Relaxed structures from a DFT study of the reaction SiH3N(CH3)2* → N(CH3)2* + SiH3* on Si-terminated C54-TiSi2(111) precovered with 8.8 CH3 per nm²

They can include metastable forms and reference structures, such as a clean host or a free molecule. Learned potentials proposed many of the starting structures, and made any amorphous part.

A slab (C12H36Si48Ti24), relaxed in rev-vdW-DF2 with the first 30 atoms held:
120
Lattice="11.8869 0 0 -3.2621 11.4608 0 0 0 25" pbc="T T F"
Si 0.07 2.651 6
Si 6.014 2.651 6
Si 2.945 6.471 6
Si 8.889 6.471 6
Si -0.123 10.292 6
Si 5.82 10.292 6
Si 3.042 1.896 6.934
Si 8.986 1.896 6.934
Si -0.026 5.716 6.934
Si 5.917 5.716 6.934
Si 2.849 9.536 6.934
Si 8.792 9.536 6.934
Ti 5.072 0.384 7.256
Ti 11.016 0.384 7.256
Ti 2.004 4.204 7.256
Ti 7.947 4.204 7.256
Ti -1.065 8.024 7.256
Ti 4.879 8.024 7.256
Ti -0.968 3.448 8.19
Ti 4.975 3.448 8.19
Ti 1.907 7.269 8.19
Ti 7.85 7.269 8.19
Ti -1.162 11.089 8.19
Ti 4.782 11.089 8.19
Si 1.062 1.936 8.512
Si 7.005 1.936 8.512
Si 3.937 5.757 8.512
Si 9.88 5.757 8.512
Si 0.868 9.577 8.512
Si 6.812 9.577 8.512
Si 3.825 8.858 9.421
Si 3.966 1.221 9.466
Si 9.939 1.208 9.461
Si 0.892 5.042 9.484
Si 6.937 5.014 9.453
Si -2.138 8.777 9.46
Si 8.898 3.436 9.718
Si 2.91 3.469 9.728
Si 5.784 7.222 9.687
Si 2.692 11.095 9.719
Si 8.682 11.072 9.712
Si -0.095 7.266 9.84
Si -0.044 2.64 10.505
Si 5.911 2.66 10.503
Si 5.693 10.355 10.51
Si 2.88 6.482 10.571
Si 8.712 6.462 10.677
Si -0.249 10.318 10.72
Ti 4.936 4.979 11.024
Ti 7.62 8.769 11.039
Ti 1.846 8.881 11.009
Ti 7.984 1.18 11.124
Ti 2.033 1.206 11.187
Ti -1.076 4.88 11.341
Ti 7.871 4.226 11.844
Ti 4.752 8.055 11.818
Ti 10.892 0.369 11.877
Ti 4.868 0.461 11.939
Ti 1.824 4.426 11.859
Ti -1.356 7.862 11.944
Si 3.791 2.951 12.183
Si -2.349 10.23 12.17
Si 3.614 10.358 12.367
Si 6.615 6.36 12.588
Si 9.595 2.469 12.834
Si 6.071 2.773 12.846
Si 2.379 7.005 12.774
Si 0.138 2.648 12.912
Si 6.013 10.054 12.984
H 2.089 0.94 13.194
C 3.16 0.616 13.331
Si 0.61 8.581 13.254
Si 0.223 6.054 13.359
Si 9.348 5.709 13.485
H -0.178 11.017 13.629
H 8.185 8.049 13.732
H -1.935 8.34 13.797
H 4.629 7.754 13.899
C -2.926 10.819 13.944
H 11.426 0.154 13.974
C 9.138 7.577 14.003
H 5.336 0.177 14.116
C 3.025 11.061 14.095
H 3.45 1.213 14.214
C 3.634 7.315 14.16
H 7.037 0.268 14.533
C 6.422 6.227 14.546
H 8.546 9.972 14.496
H -2.091 11.236 14.519
H 8.754 1.054 14.632
C 9.102 2.093 14.675
C 0.754 2.646 14.746
H 5.67 5.435 14.693
H 3.856 6.387 14.696
H 2.855 10.209 14.767
H 1.617 3.322 14.852
H 3.191 8.042 14.858
C 6.05 9.921 14.926
H 1.08 1.643 15.046
H 8.27 2.709 15.036
H 7.325 5.893 15.059
H 6.081 7.137 15.052
H 9.19 7.543 15.103
C 0.578 9.097 15.112
H 6.707 9.089 15.217
H 0.695 10.178 15.246
H 10.268 4.203 15.34
C 9.551 5.022 15.28
C 0.521 5.902 15.264
H 5.045 9.704 15.317
H 9.925 2.135 15.402
H -0.034 2.965 15.441
H 6.423 10.831 15.414
H 1.586 6.096 15.462
H -0.401 8.817 15.532
H 8.586 4.621 15.619
H 0.283 4.921 15.676
H 1.351 8.595 15.712
H -0.06 6.649 15.819
H 9.85 5.805 15.988
